First-principles data

HSE06 gives NiB (P63/mmc) (remark: without LO-TO splitting) a top zone-centre optical mode of 1141 cm⁻¹.
PET-MAD-S 1.6 (machine-learned potential) gives tetragonal ScB₃As₄ (P-4m2, No. 115) (remark: without LO-TO splitting) a top zone-centre optical mode of 703 cm⁻¹.
r2SCAN+rVV10 predicts that rhombohedral GeBi₂STe₃ (R3m, No. 160) (remark: without LO-TO splitting) has a top zone-centre optical mode of 209 cm⁻¹.
rVV10 gives triclinic TaN₂F₄ (P-1, No. 2) (lattice fixed to that of VN₂F₄) (remark: without LO-TO splitting) a top zone-centre optical mode of 2322 cm⁻¹.
PET-OMAD-S (machine-learned potential) predicts that monoclinic Al₄Au₄Sc₂YLa (C2/m, No. 12) (lattice fixed to that of LaYSc₂Au₄Ga₄) (remark: without LO-TO splitting) has a top zone-centre optical mode of 335 cm⁻¹.
PET-OMat-S (machine-learned potential) predicts that cubic Ti₄N (Pm-3m, No. 221) (remark: without LO-TO splitting) has a top zone-centre optical mode of 595 cm⁻¹.
HSE12s gives trigonal dititanium nitride (P-3m1, No. 164) (remark: without LO-TO splitting) a top zone-centre optical mode of 592 cm⁻¹.
PBEsol predicts that orthorhombic SnGe (Pmna, No. 53) (+1% [010] uniaxial strain) (remark: without LO-TO splitting) has a top zone-centre optical mode of 259 cm⁻¹.